Compound; Space group; Theory; Remark; Hole conductivity effective mass (directional harmonic mean) [m0]
Sr2PbO4; P21/m; MS-B86bl; doubtful; 3.367